formula & symmetry & method & electron effective mass [electron masses] \\
\hline
MgHf2O5 & Cmcm & LDA+U & 0.48 \\